Computed values

With HSE06, we obtain for Li2SOH2 (Pmn2_1, #31) a ΔE_mix vs. Ama2 LiOH and Ama2 LiSH of 31.48 meV/atom.